Computed values

Q: What does DFT-PBEsol give for orthorhombic Nb-Ni compound Nb5Ni (Cmmm, #65)?
A: The θD^el is 337.8 K.

Task: estimate the DFT-PBEsol result for alpha-cristobalite germanium(IV) oxide (P41212, #92) (+2.25% uniaxial strain along [100]).
Answer: total energy per atom referenced to zero strain 0.930 meV per atom and uniaxial stress (tension positive) 0.892 GPa

Q: What does DFT-PBEsol give for SrIrGe3 (I4mm)?
A: The volume is 19.9 Å³ per atom.

Task: estimate the DFT-r2SCAN result for chalcopyrite copper gallium ditelluride (I-42d, #122) (+3% uniaxial strain along [100]).
Answer: volume 27.6 Å³ per atom

Task: estimate the PET-OMAD-S (machine-learned potential) result for cubic Ta3HfCN3 (Pm-3m, #221).
Answer: bulk modulus B0 305 GPa

Task: estimate the DFT-HSE06 result for monoclinic yttrium scandium nitride (YScN2) (C2/m, #12) (remark: doubtful).
Answer: average electron effective mass 0.25 mₑ

Task: estimate the r²SCAN+D3(BJ) result for trigonal Pt2SnS4Se2 (P3m1, #156) (+3% uniaxial strain along [1-100]).
Answer: a 3.714 Å, unit cell dimension c 16.11 Å, theoretical density 6.988 g/cm3, average nearest-neighbor distance 2.483 Å, d_min(Se–first shell) 2.483 Å and maximum first-shell bond length around selenium 2.691 Å

Task: estimate the PET-MAD-S 1.6 (machine-learned potential) result for rhombohedral Ca2SSe (R3m, #160).
Answer: volume 24.9 Å³ per atom